* diffusion of the pair of substitutional S and a vacancy on Si sites along the coincidence interface of Si-terminated NiSi2(111) with Si-terminated 3C-SiC(111), matched at 9:13 surface cells, rotated by 13.9°, SiC strained by 2.9% and 2.9%: r2SCAN (remark: this method missed its lab check; an idealized interface) segregation energy from the same defect in bulk NiSi2 (negative if bound) -0.75 eV